Simulation summary

formula & case & theory & Cu-I distance at the transition state (a bond that the reaction forms) [Å] & Cu-I distance at the transition state (a bond that the reaction breaks, shorter of two) [Å] & Cu-I distance at the transition state (a bond that the reaction breaks, longer of two) [Å] & lower bound on the transition state's imaginary frequency [cm-1] \\
\hline
Cu(111) with 1.1 I per nm² on its terrace & etch step *Cu + *I → CuI(g) (the Cu is an adatom, and takes I from the terrace), 0.88 nm² cell & r2SCAN+rVV10 & 3.26 & 2.66 & 2.93 & 45 \\